Calculated properties

Crystal; Symmetry; Method; Result
LaTa2O6; C2/m; r²SCAN; "states at Fermi level with spin-orbit coupling 0.06 per eV per atom; cohesive energy with spin-orbit coupling 7.23 eV/atom"
Ba8IrAg2Au; P2/m, monoclinic; r²SCAN; formation energy -0.29 eV/atom
CaRhPd2B; P4/mmm; r²SCAN; "unscreened plasma energy of free electrons 2.70 eV; least unscreened plasma energy over polarisations 2.52 eV; lowest plasmon 13.27 eV; interband onset 0.42 eV; plasmonic quality −ε1/ε2 at 633 nm 0.02; sunlight absorbed by an opaque piece 43 %"
Nb2FeRh9; P4/mmm; r²SCAN; "field gradient Vzz (Nb) -0.37 ×10²¹ V/m²; field gradient's asymmetry (Nb) 0.00; quadrupole coupling size (Nb) 2.89 MHz; highest NQR line (Nb) 0.482 MHz; field gradient Vzz (Fe) 0.52 ×10²¹ V/m²; field gradient's asymmetry (Fe) 0.00"
BaAg2In5; Immm, orthorhombic; r²SCAN; "elastic constant (C11) 72.8 GPa; elastic constant (C12) 35.9 GPa; elastic constant (C13) 29.4 GPa; elastic constant (C22) 102 GPa; elastic constant (C23) 35.8 GPa; elastic constant (C33) 80.5 GPa"
Sc7C2Sb3; Cmmm, orthorhombic; r²SCAN; "electrons per atom (filled shells, Sc 3d) 1.9; band centre from the Fermi level (filled shells, Sc 3d) -2.54 eV; electrons per atom (filled shells, C 2p) 3.5; band centre from the Fermi level (filled shells, C 2p) -3.09 eV; electrons per atom (filled shells, Sb 5s) 1.6; band centre from the Fermi level (filled shells, Sb 5s) -10.25 eV"
Ir5Pt; Cmmm, orthorhombic; r²SCAN; "interband ε2 (0.5 eV) 205; interband ε2 (0.75 eV) 99; interband ε2 (1 eV) 58; interband ε2 (1.25 eV) 44; interband ε2 (1.5 eV) 37; interband ε2 (2 eV) 34"
ScHfPt4Ge2; Amm2, orthorhombic; r²SCAN; "electrons per atom (filled shells, Ge 4s) 1.4; band centre from the Fermi level (filled shells, Ge 4s) -10.00 eV; electrons per atom (filled shells, Ge 4p) 3.0; band centre from the Fermi level (filled shells, Ge 4p) -4.72 eV"